Computed values

crystal; case; functional; remark; isotropic Si-29 hyperfine coupling of the atom with the most spin (charge state +1) [MHz]
SiO2 on (001)-oriented Si (structure model 3); Si dangling bond (backed by three Si, a centre of the Pb family) with added OH near the interface, 0.9 Å from interface 1 on the Si side; HSE06; "one site in one model; the passivant also bonds to other atoms; its rebonding leaves an atom further out short of a bond; its depth differs with its charge; this method missed its lab check"; -300.5
an O vacancy near the interface of amorphous La2O3 on amorphous SiO2; 0.3 Å into the amorphous SiO2 from interface 1, at a site bonded to 2 La + 1 Si; HSE06; "one site in one model; this method missed its lab check"; -689.7